DFT results

Within r²SCAN shifted to the HSE06 gap+SOC, rhombohedral Bi2CaS4 (R-3m, #166) is found to have a long-wavelength refractive index of 3.16, an optical permittivity ε_opt of 9.95, a refractive index at a wavelength of 589 nm of 3.74, a birefringence in the long-wavelength limit of 0.278, a birefringence value (Δn) at λ = 589 nm of 0.503 and a photon energy at which the direct absorption coefficient reaches 1 μm⁻¹ of 1.25 eV. CaAu3Si2 (C2/m) was studied in r²SCAN, where its plasma energy ħω_p equals 4.25 eV, its root mean square (RMS) electron velocity on the Fermi surface equals 6.23 ×10⁵ m/s, its bulk resistivity × electron mean free path equals 18.3 ×10⁻¹⁶ Ω m², its minimum plasma energy ħω_p equals 3.00 eV, its ω_p,max equals 5.32 eV and its ρ × λ (best axis) equals 12.8 ×10⁻¹⁶ Ω m². Sc4NiGa (P21/m) was studied in r²SCAN, where its scandium 3d occupation number per atom equals 1.9, its mean energy of the filled scandium 3d states measured from the Fermi level equals -1.41 eV, its nickel 3d occupation number per atom equals 8.8, its mean energy of the filled nickel 3d states measured from the Fermi level equals -2.13 eV, its gallium 4s occupation number per atom equals 1.3 and its mean energy of the filled gallium 4s states measured from the Fermi level equals -6.37 eV. tetragonal Ta4SiSb2 (I4/mcm, #140) was studied in r²SCAN, where its ħω_p (intraband, unscreened) equals 3.29 eV, its minimum Drude plasma frequency over polarization directions equals 2.63 eV, its ħω of the lowest plasmon equals 20.29 eV, its fraction of incident sunlight absorbed by an opaque specimen equals 47 %, its luminous transmittance T_lum for a 10 nm thin film equals 19 % and its width of the photon-energy range with hyperbolic dispersion equals 0.00 eV. Within r²SCAN+U, monoclinic Cu3O2F2 (P2_1/c, #14) is found to have an average Bader charge of Cu of 1.26 e, an average Bader charge of O of -1.13 e and an average Bader charge of F of -0.76 e. Within r²SCAN, orthorhombic ZnScY2 (Imm2, #44) is found to have a mean interband ε″ (800–2500 nm) of 35. triclinic Np2Tl5Cl12 (P1, #1) was studied in r²SCAN+U, where its chlorine 3p occupation number per atom equals 5.4 and its occupied Cl 3p band centre relative to the VBM equals -2.67 eV. Within HSE06, monoclinic CaGeBr4 (C2, #5) is found to have a calculated energy gap of 3.6 eV. Within r²SCAN+rVV10, rhombohedral Nb3Ga2S6 (R32, #155) is found to have an imaginary dielectric function ε_2 (interband only) at 0.5 eV of 5.8, an imaginary dielectric function ε_2 (interband only) at 0.75 eV of 7.1, an imaginary dielectric function ε_2 (interband only) at 1 eV of 0.89, an imaginary dielectric function ε_2 (interband only) at 1.25 eV of 0.25, an imaginary dielectric function ε_2 (interband only) at 1.5 eV of 0.54 and an imaginary dielectric function ε_2 (interband only) at 2 eV of 6.0. Ce2Rh6P (Fm-3m) was studied in r²SCAN, where its distance between the nearest rhodium and phosphorus atoms equals 2.23 angstrom and its distance between the nearest cerium and rhodium atoms equals 2.98 angstrom. Within r²SCAN, HfTiC (C2/m) is found to have a ⟨V_Bader⟩(Hf) of 18.1 Å³, a ⟨V_Bader⟩(Ti) of 12.5 Å³ and a ⟨V_Bader⟩(C) of 14.3 Å³. hexagonal NiTe was studied in r²SCAN, where its Ni 3d PDOS at E_F (states/eV/Ni atom) equals 0.68, its Te 5s PDOS at E_F (states/eV/Te atom) equals 0.050 and its Te 5p PDOS at E_F (states/eV/Te atom) equals 0.44. Within r²SCAN+rVV10, monoclinic NpIn2Br6 (P2_1/c, #14) is found to have an abs(m_spin) on Np (SOC) of 2.83 μB and a net spin magnetisation including spin-orbit coupling of 2.88 μB per formula unit. Within r²SCAN, orthorhombic Al2Ga3Sr3 (Cmcm, #63) is found to have a shear modulus G of 32.5 GPa, a Young's modulus of 77.8 GPa, a Poisson's ratio of 0.20, a density ρ of 4.25 g/cm³, an inverse volume compressibility of 42.6 GPa and a universal anisotropic index of 0.26. Within r²SCAN, orthorhombic Cs2V2O6·H2O (Pbcm, #57) is found to have a hydrogen 1s occupation number per atom of 0.3 and an occupied H 1s band centre relative to the VBM of -5.88 eV. Within r²SCAN, monoclinic Pt5Pd5Ta2 (C2/m, #12) is found to have a minimum Pt–Pt interatomic distance of 2.71 angstrom, a distance between the nearest tantalum and platinum atoms of 2.71 angstrom, a distance between the nearest tantalum and palladium atoms of 2.74 angstrom and a distance between the nearest palladium and platinum atoms of 2.75 angstrom.